Within MACE-MPA-0+D3(BJ) (machine-learned potential), In₈Se₅S₃ in P3m1, no. 156 is found to have a bulk modulus B of 29 GPa. In₂SrSbP in P6₃mc, no. 186 (with the lattice vectors of CaIn₂SbP) was studied in MACE-MPA-0 (machine-learned potential), where its bulk modulus B equals 51 GPa.